[r2SCAN on r2SCAN+rVV10 geometries] amorphous HfO2 with 6.7 F atoms/nm², C atom (bonded to 3 H and C; one of 2 alike) of intact adsorbed ZnEt2, adsorbed at a surface density of 0.84 × 10¹⁴ per cm² (remark: one small patch, and a learned potential made the glass; the surface is metastable, as it has a lower form; a bond of the surface opens): Bader charge of C (ground state) = 0.03 e, Bader charge of C (with the core hole, counting its charge) = -1.05 e, adsorbate's gain of Bader electrons with the core hole (which overstates the charge transfer) = 0.13, range of the initial-state C 1s shifts over the like atoms (highest less lowest) = 0.28 eV
[r²SCAN] 4H-SiC [P63mc], Sc on Si's site next to interstitial H, 4H polytype, charge -2, on the Si site with 4 C at 1.88 to 1.89 Å: Bader charge of C (one atom 2.0 Å from the defect's centre) = -2.65 e, Bader charge of C (mean over 2 atoms 2.1 Å from the defect's centre) = -2.64 e, Bader charge of Si (mean over 3 atoms 2.3 Å from the defect's centre) = 2.75 e, Bader charge of C (mean over 3 atoms 2.9 Å from the defect's centre) = -2.73 e, Bader charge of C (one atom 3.1 Å from the defect's centre) = -2.68 e, Bader charge of Si (mean over 2 atoms 3.2 Å from the defect's centre) = 2.74 e
[r2SCAN on r2SCAN+rVV10 geometries] bare GaN(10-10), C atom (bonded to 3 H and Al; one of 2 alike) of intact adsorbed AlMe3, coverage 1.01 per nm² (remark: partly dissociated, with a bond stretched by over 18%; at best metastable, as a reacted form is lower): Bader charge of C (ground state) = -0.75 e, Bader charge of C (with the core hole, counting its charge) = -1.40 e, adsorbate's gain of Bader electrons with the core hole (which overstates the charge transfer) = 0.14
[r2SCAN on r2SCAN+rVV10 geometries] clean AlN(10-10) surface, C atom (bonded to 3 H and N; one of 2 alike) of intact adsorbed SiH3(NMe2), adsorbed at a surface density of 1.08 × 10¹⁴ per cm² (remark: at best metastable, as a reacted form is lower): Bader charge of C (ground state) = 0.26 e, Bader charge of C (with the core hole, counting its charge) = -0.80 e, adsorbate's gain of Bader electrons with the core hole (which overstates the charge transfer) = 0.15
[r2SCAN on r2SCAN+rVV10 geometries] (001)-oriented anatase TiO2 after surface hydroxylation (4.7 × 10¹⁴ terminal OH groups/cm²), C atom (in C12H21O2Ti; bonded to 3 H and C; one of 5 alike) of the adsorbed product of the step O-H* + Ti(C5Me5)(OMe)3 → O-Ti(C5Me5)(OMe)2* + MeOH, adsorbed at a surface density of 0.78 × 10¹⁴ per cm² (remark: the real surface's full reconstruction is left out; the product may have lower forms): Bader charge of C (ground state) = 0.08 e, Bader charge of C (with the core hole, counting its charge) = -1.08 e, adsorbate's gain of Bader electrons with the core hole (which overstates the charge transfer) = 0.11, range of the initial-state C 1s shifts over the like atoms (highest less lowest) = 0.68 eV
[r2SCAN on r2SCAN+rVV10 geometries] bare Cu(111), C atom (bonded to 3 H and N; one of 6 alike) of intact adsorbed SiMe(NMe2)3, coverage 1.14 per nm² (remark: the hole is probably overscreened in this small cell): Bader charge of C (with the core hole, counting its charge) = -0.82 e, adsorbate's gain of Bader electrons with the core hole (which overstates the charge transfer) = 0.43
[r2SCAN on r2SCAN+rVV10 geometries] Mo(110) (clean surface), C atom (bonded to 3 H and N; one of 6 alike) of intact adsorbed HfCp(NMe2)3, adsorbed at a surface density of 0.89 × 10¹⁴ per cm² (remark: partly dissociated, with a bond stretched by over 18%): Bader charge of C (ground state) = 0.36 e, range of the initial-state C 1s shifts over the like atoms (highest less lowest) = 0.57 eV
[r²SCAN] HfN [Fm-3m], C trapped at a vacancy of N, C next to 6 Hf: Bader charge of C = -2.22 e, Bader volume of C = 12.9 Å³
[r2SCAN on r2SCAN+rVV10 geometries] hydroxylated α-Al2O3(0001) slab carrying 15.3 bridging OH groups per square nanometer of surface, C atom (in C8H17Cu2N2; bonded to 3 H and C; C-C 1.53 Å; one of 4 alike) of the adsorbed product of the step O-H* + [Cu(iPr-amd)]2 → O-Cu2(iPr-amd)* + HiPr-amd (iPr-amd = N,N'-diisopropylacetamidinato), adsorbed at a surface density of 0.73 × 10¹⁴ per cm² (remark: the product may have lower forms): Bader charge of C (ground state) = -0.03 e, Bader charge of C (with the core hole, counting its charge) = -1.13 e, adsorbate's gain of Bader electrons with the core hole (which overstates the charge transfer) = 0.11, range of the initial-state C 1s shifts over the like atoms (highest less lowest) = 0.16 eV
[r2SCAN on r2SCAN+rVV10 geometries] fluorinated ZnO(10-10) (wurtzite) with F at 11.9 per nm², C atom (in C5HF6O2; bonded to O and 2 C; one of 2 alike) of reacted hexafluoroacetylacetone (enol) (split into C5HF6O2 (on Zn) and H (on O)), adsorbed at a surface density of 0.75 × 10¹⁴ per cm² (remark: the surface is metastable, as it has a lower form; other products may be lower): Bader charge of C (ground state) = 0.83 e, range of the initial-state C 1s shifts over the like atoms (highest less lowest) = 0.11 eV
[r2SCAN on r2SCAN+rVV10 geometries] bare cubic TaN(100), distorted, C atom (bonded to H, 2 C and Zr; one of 5 alike) of intact adsorbed ZrCp(NMe2)3, coverage 0.65 per nm² (remark: the thin slab distorts; the surface is metastable, as it has a lower form): Bader charge of C (ground state) = -0.15 e
[r2SCAN on r2SCAN+rVV10 geometries] clean a-InGaZnO4 slab, C atom (in a molecule with no bond to the surface; bonded to 3 H and Si; C-Si 1.90 Å) of intact adsorbed SiMe4, adsorbed at a surface density of 0.86 × 10¹⁴ per cm² (remark: one small patch, and a learned potential made the glass): Bader charge of C (ground state) = -0.73 e, Bader charge of C (with the core hole, counting its charge) = -1.43 e, adsorbate's gain of Bader electrons with the core hole (which overstates the charge transfer) = 0.14
[r2SCAN on r2SCAN+rVV10 geometries] clean (-111)-oriented monoclinic ZrO2 surface, C atom (in C4H12HfN2; bonded to 3 H and N; one of 4 alike) of the adsorbed product of the step Hf(NMe2)3* → Hf(NMe2)2* + NMe2* (earlier: Hf(NMe2)4 dissociates at its bond to NMe2), adsorbed at a surface density of 0.75 × 10¹⁴ per cm² (remark: the product may have lower forms): Bader charge of C (ground state) = 0.25 e, Bader charge of C (with the core hole, counting its charge) = -0.81 e, adsorbate's gain of Bader electrons with the core hole (which overstates the charge transfer) = 0.20, range of the initial-state C 1s shifts over the like atoms (highest less lowest) = 0.48 eV
[r2SCAN on r2SCAN+rVV10 geometries] α-cristobalite SiO2(101) with 2.4 OSiMe3 and 2.4 OH per nm², C atom (in a molecule with no bond to the surface; bonded to 3 H and C) of intact adsorbed Si(nPr)(OMe)3, coverage 0.61 per nm² (remark: one of several forms of this termination): Bader charge of C (ground state) = 0.07 e, Bader charge of C (with the core hole, counting its charge) = -1.09 e, adsorbate's gain of Bader electrons with the core hole (which overstates the charge transfer) = 0.04
[r2SCAN on r2SCAN+rVV10 geometries] β-Si3N4(0001) surface with 6.0 NH2 and 6.0 NH groups per nm², C atom (in a molecule with no bond to the surface; bonded to 3 H and C; one of 6 alike) of intact adsorbed Mo(NtBu)2(NMe2)2, adsorbed at a surface density of 0.67 × 10¹⁴ per cm²: Bader charge of C (ground state) = 0.02 e, Bader charge of C (with the core hole, counting its charge) = -1.08 e, adsorbate's gain of Bader electrons with the core hole (which overstates the charge transfer) = 0.05, range of the initial-state C 1s shifts over the like atoms (highest less lowest) = 0.08 eV
[r2SCAN on r2SCAN+rVV10 geometries] Ru(0001) (clean surface), C atom (bonded to 2 H, N and C; one of 2 alike) of intact adsorbed HNEt2, adsorbed at a surface density of 0.99 × 10¹⁴ per cm²: Bader charge of C (ground state) = 0.31 e, Bader charge of C (with the core hole, counting its charge) = -0.77 e, adsorbate's gain of Bader electrons with the core hole (which overstates the charge transfer) = 0.42
[r2SCAN on r2SCAN+rVV10 geometries] p(2×2) asymmetric-dimer reconstruction of clean Ge(100), C atom (bonded to H, 2 C and Pt) of intact adsorbed Pt(MeCp)Me3, adsorbed at a surface density of 0.78 × 10¹⁴ per cm² (remark: partly dissociated, with a bond stretched by over 18%; at best metastable, as a reacted form is lower): Bader charge of C (ground state) = -0.06 e
[r2SCAN on r2SCAN+rVV10 geometries] Al(111) (clean surface), C atom (in C5H7CuO2; bonded to 3 H and C; one of 2 alike) of the adsorbed product of the step Cu(acac)2 → Cu(acac)* + acac*, adsorbed at a surface density of 0.91 × 10¹⁴ per cm² (remark: the product may have lower forms): Bader charge of C (ground state) = -0.01 e, Bader charge of C (with the core hole, counting its charge) = -1.15 e, adsorbate's gain of Bader electrons with the core hole (which overstates the charge transfer) = 0.69
[r2SCAN on r2SCAN+rVV10 geometries] W(110) (clean surface), C atom (bonded to H, 2 C and Mo; C-C 1.39 to 1.42 Å, C-Mo 2.42 Å; one of 5 alike) of intact adsorbed Mo(C6H6)2, adsorbed at a surface density of 0.88 × 10¹⁴ per cm² (remark: partly dissociated, with a bond stretched by over 18%): Bader charge of C (ground state) = -0.06 e, range of the initial-state C 1s shifts over the like atoms (highest less lowest) = 0.23 eV
[r2SCAN on r2SCAN+rVV10 geometries] bare hexagonal La2O3(0001), C atom (bonded to 2 O and C, and to O and La of the surface) of intact adsorbed acetic acid, coverage 0.83 per nm² (remark: at best metastable, as a reacted form is lower; a little less sure, as it converged slowly): Bader charge of C (with the core hole, counting its charge) = 0.40 e, adsorbate's gain of Bader electrons with the core hole (which overstates the charge transfer) = 0.68
[r2SCAN on r2SCAN+rVV10 geometries] Si(100)-(2×1), with one F on each dimer atom, C atom (in C4F5; bonded to 2 C and F) of reacted hexafluorobutadiene (split into C4F5 (on Si) and F (on Si)), coverage 0.85 per nm² (remark: other products may be lower): Bader charge of C (ground state) = 0.65 e, Bader charge of C (with the core hole, counting its charge) = -0.52 e, adsorbate's gain of Bader electrons with the core hole (which overstates the charge transfer) = 0.18
[r2SCAN on r2SCAN+rVV10 geometries] bare TiN(100), C atom (in C3H8N; bonded to 2 H, N and C) of the adsorbed product of the step Zr(NEtMe)4 → Zr(NEtMe)3* + NEtMe*, coverage 0.86 per nm² (remark: the product may have lower forms): Bader charge of C (ground state) = 0.45 e
[r2SCAN on r2SCAN+rVV10 geometries] bare (010) β-Ga2O3, C atom (in C6H18HfN3; bonded to 3 H and N; 2.4 Å above the adsorbate-free surface's top heavy atom) of the adsorbed product of the step Hf(NMe2)4 → Hf(NMe2)3* + NMe2*, adsorbed at a surface density of 0.73 × 10¹⁴ per cm² (remark: the surface is metastable, as it has a lower form; the product may have lower forms): Bader charge of C (ground state) = 0.25 e, Bader charge of C (with the core hole, counting its charge) = -0.82 e, adsorbate's gain of Bader electrons with the core hole (which overstates the charge transfer) = 0.18
[r2SCAN on r2SCAN+rVV10 geometries] fluorinated bixbyite Y2O3(111) at a bridging F coverage of 3.1 nm⁻², C atom (in C5HF6O2; bonded to H and 2 C) of reacted hexafluoroacetylacetone (enol) (split into C5HF6O2 (on Y) and H (on O)), adsorbed at a surface density of 0.52 × 10¹⁴ per cm² (remark: other products may be lower): Bader charge of C (ground state) = 0.09 e
[r²SCAN] IrO2 [P42/mnm], C migration by the interstitial mechanism, at rest C takes a site of O and pushes that atom out, at the highest saddle for diffusion in three dimensions, C next to 3 O: Bader charge of C = 1.90 e, Bader volume of C = 3.0 Å³
[r2SCAN on r2SCAN+rVV10 geometries] Au(111) (clean surface), C atom (in CH3; bonded to 3 H, and to Au of the surface) of the adsorbed product of the step AlMe3 → AlMe2* + Me*, adsorbed at a surface density of 0.86 × 10¹⁴ per cm² (remark: the real surface's full reconstruction is left out; the product may have lower forms): Bader charge of C (ground state) = -0.16 e, Bader charge of C (with the core hole, counting its charge) = -1.10 e, adsorbate's gain of Bader electrons with the core hole (which overstates the charge transfer) = 0.77